First-principles data

## BaVS3 (barium vanadium sulfide) (Cc), at T = 300 K
r2SCAN results
phononic part of the thermal conductivity: 1.2 W m⁻¹ K⁻¹
monoisotopic lattice thermal conductivity: 1.2 W m⁻¹ K⁻¹
lattice thermal conductivity at a grain size of 100 nm: 0.98 W m⁻¹ K⁻¹
phonon thermal diffusivity Dph: 0.74 mm²/s
volumetric heat capacity at constant volume: 1.58 MJ/(m³ K)
heat-capacity-weighted anharmonic linewidth-to-frequency ratio in percent: 3.1

## Cr5(PO4)4 (P-1)
r2SCAN+U and HSE06 results
static dielectric constant ε0: 7

## Al2(SeO4)3 (aluminum selenate) (R-3), at T = 600 K
r2SCAN results
phononic part of the thermal conductivity: 1.6 W m⁻¹ K⁻¹
monoisotopic lattice thermal conductivity: 1.6 W m⁻¹ K⁻¹
lattice thermal conductivity at a grain size of 100 nm: 1.5 W m⁻¹ K⁻¹
phonon thermal diffusivity Dph: 0.57 mm²/s
volumetric heat capacity at constant volume: 2.80 MJ/(m³ K)
heat-capacity-weighted anharmonic linewidth-to-frequency ratio in percent: 6.1

## VOBr (Pmmn)
r2SCAN+U+rVV10 results
average on-site force constant of V: 255 N/m
average on-site force constant of O: 206 N/m
average on-site force constant of Br: 89 N/m

## SrBiO2Cl (Cmcm), at T = 300 K
r2SCAN results
phononic part of the thermal conductivity: 3.0 W m⁻¹ K⁻¹
monoisotopic lattice thermal conductivity: 3.1 W m⁻¹ K⁻¹
lattice thermal conductivity at a grain size of 100 nm: 2.6 W m⁻¹ K⁻¹
phonon thermal diffusivity Dph: 1.7 mm²/s
volumetric heat capacity at constant volume: 1.81 MJ/(m³ K)
heat-capacity-weighted anharmonic linewidth-to-frequency ratio in percent: 3.0

## BaRu2P2 (I4/mmm)
r2SCAN results
Drude plasma frequency: 3.3 eV
root-mean-square Fermi velocity: 0.51 ×10⁶ m/s
Allen–Dynes logarithmically averaged phonon energy: 18 meV
Allen–Dynes root-mean-square phonon frequency ω2: 26 meV
λ⟨ω²⟩: 160 meV²
phonon energy at 50% of the integrated e-ph coupling strength λ: 16 meV

## NaTiF4 (Pbcn)
HSE06 results
ε_inf: 2.08
index of refraction: 1.44
linear birefringence: 0.011
sub-gap reflectivity R: 0.033
electronic part of the polarisability (αel): 5.02 Å³ per formula unit

## BaRuO3 (P3m1)
r2SCAN results
nearest-neighbour Ru–O distance: 1.99 angstrom
nearest-neighbour Ba–O distance: 2.82 angstrom